First-principles data

formula; space group; functional; remark; formation energy [eV/atom]
rhombohedral O1 Pb2 Te1; R-3m; SevenNet-0 (machine-learned potential); -; -0.57
HgCo5F12; Cmmm; PBE+U; -; -2.23
Zn2Hg2SeSTe2; Pmm2; SevenNet-0 (machine-learned potential); -; -0.36
InGaSeTe2; R3m; MACE-MPA-0 (machine-learned potential); doubtful: it includes the strain energy of another functional's geometry; -0.28